First-principles data

Task: estimate the DFT-PBEsol result for Nb5MnAu4 in P4/mmm.
Answer: formation energy -0.1 eV per atom

Q: What does TM give for Pd$_3$Pt$_3$Ge$_8$ in No. 6 (Pm ordered phase, 75% dissimilar pairs) (remark: doubtful: it includes the strain energy of another functional's geometry)?
A: The formation energy is -0.3 eV per atom.

Q: What does BEEF-vdW give for TaMnPt$_2$ in No. 139?
A: The formation energy is -0.6 eV per atom.

Task: estimate the rev-vdW-DF2 result for PSeCl in No. 11.
Answer: formation energy -0.3 eV per atom

Task: estimate the DFT-PBEsol result for SnPb$_2$O$_4$ in No. 26.
Answer: formation energy -1.1 eV per atom

Task: estimate the DFT-PBEsol result for La$_3$In$_3$ZrTe$_8$ in No. 166.
Answer: formation energy -1.0 eV per atom

Task: estimate the SevenNet-l3i5 (machine-learned potential) result for Ag$_2$ScAlO$_4$ in No. 166.
Answer: formation energy -2.1 eV per atom

Q: What does DFT-PBEsol give for CoRh$_4$ in No. 87?
A: The formation energy is 0.0 eV per atom.

Task: estimate the DFT-PBEsol result for Ca$_2$MgAu$_2$ in No. 71.
Answer: formation energy -0.7 eV per atom

Q: What does DFT-r2SCAN give for TaPt2Al5 in I4/mmm?
A: The formation energy is -0.6 eV per atom.

Q: What does DFT-HSE06 give for NaAu3TiTe4 in P-43m (remark: doubtful: it includes the strain energy of another functional's geometry)?
A: The formation energy is -0.5 eV per atom.

Q: What does vdW-DF2 give for CaHf$_2$Pt$_3$ in No. 123 (remark: doubtful: it includes the strain energy of another functional's geometry)?
A: The formation energy is -1.1 eV per atom.

Task: estimate the DFT (LDA) result for TiNiGe$_4$ in No. 22 (remark: doubtful: it includes the strain energy of another functional's geometry).
Answer: formation energy -0.1 eV per atom

Q: What does DFT (LDA) give for Ir2Ni4In2C in P4/mmm?
A: The formation energy is -0.1 eV per atom.

Q: What does DFT-r2SCAN give for Fe$_2$ZnGa in No. 139 (remark: doubtful: it includes the strain energy of another functional's geometry)?
A: The formation energy is 0.0 eV per atom.

Q: What does HSE06+D3(BJ) give for C$_{18}$H$_4$Br$_4$N$_4$S$_4$ in No. 2 (remark: doubtful: it includes the strain energy of another functional's geometry)?
A: The formation energy is 0.1 eV per atom.